Calculated properties

Q: What does r2SCAN meta-GGA give for the WRh3(30-31) surface [P63/mmc, hexagonal]?
A: The surface formation energy is 2.8 J/m².

Q: What does r2SCAN+rVV10 give for the stannite-type Cu2HgGeTe4(101) surface?
A: The surface formation energy is 0.5 J/m².

Task: estimate the r2SCAN+rVV10 result for the chalcopyrite InGaP2(102) surface.
Answer: surface formation energy 0.9 J/m²

Q: What does r2SCAN meta-GGA give for the Zr2PtSi2(011) surface [Immm, orthorhombic]?
A: The surface formation energy is 2.0 J/m².

Task: estimate the r2SCAN meta-GGA result for the (10-14) surface of Sr3CaGe8 [R32].
Answer: surface formation energy 0.6 J/m²

Q: What does r2SCAN meta-GGA give for the Hf3ZrO8(021) surface [P2, monoclinic]?
A: The surface formation energy is 1.6 J/m².

Task: estimate the r2SCAN meta-GGA result for the SmSbS(111) surface [P4/nmm, tetragonal].
Answer: surface formation energy 0.6 J/m²

Task: estimate the r2SCAN meta-GGA result for the Tb4N3(101) surface [I4/mmm, tetragonal].
Answer: surface formation energy 1.4 J/m²

Q: What does r2SCAN meta-GGA give for the Fe2Co3Al(010) surface [Cmmm, orthorhombic]?
A: The surface formation energy is 2.4 J/m².

In experiments on W (Im-3m), the mean surface energy is 2.9 J/m² (crystal-vapor).
Task: estimate the r2SCAN meta-GGA result for the A15 wolfram(321) surface.
Answer: surface formation energy 3.8 J/m²

Task: estimate the r2SCAN meta-GGA result for the (100) surface of V3Re [Fm-3m].
Answer: surface formation energy 3.5 J/m²

Task: estimate the r2SCAN meta-GGA result for the AgCuAl2S4(110) surface [I-4, tetragonal].
Answer: surface formation energy 0.8 J/m²

Q: What does r2SCAN meta-GGA give for the chalcopyrite BeSnP2(110) surface?
A: The surface formation energy is 1.0 J/m².

Task: estimate the r2SCAN meta-GGA result for the (10-14) surface of Ge2TeS [R-3m].
Answer: surface formation energy 0.0 J/m²

Q: What does r2SCAN meta-GGA give for the Mg2AsN3(100) surface [Cmc21, orthorhombic]?
A: The surface formation energy is 1.5 J/m².

Q: What does r2SCAN+U give for the (01-15) surface of HgNiF6 [R-3] (no spin) (remark: perhaps lowered by a distortion)?
A: The surface formation energy is 0.6 J/m².

Q: What does r2SCAN meta-GGA give for the NbW4(510) surface [C2/m, monoclinic]?
A: The surface formation energy is 3.3 J/m².

As measured, TiO2 (rutile, P42/mnm) has a mean surface energy of 2.2 J/m² (calorimetry).
Task: estimate the r2SCAN meta-GGA result for the (021) surface of TiO2-II [Pbcn].
Answer: surface formation energy 1.1 J/m²

Task: estimate the r2SCAN meta-GGA result for the Rh2Pt5(31-1) surface [C2/m, monoclinic].
Answer: surface formation energy 1.8 J/m²

Q: What does r2SCAN meta-GGA give for a (001) slab of harmunite (monocalcium ferrite)?
A: The surface formation energy is 1.3 J/m².

Q: What does r2SCAN meta-GGA give for the Ag2SnTeS2(010) surface [Imm2, orthorhombic]?
A: The surface formation energy is 0.3 J/m².

Q: What does r2SCAN+rVV10 give for the C8N2F4(102) surface [P212121, orthorhombic] (remark: perhaps lowered by a distortion)?
A: The surface formation energy is 0.2 J/m².

Q: What does r2SCAN meta-GGA give for the SrCaYRuO6(001) surface [P21, monoclinic]?
A: The surface formation energy is 1.2 J/m².

Task: estimate the r2SCAN meta-GGA result for the TbAlSi2(10-12) surface [P-3m1, trigonal].
Answer: surface formation energy 0.8 J/m²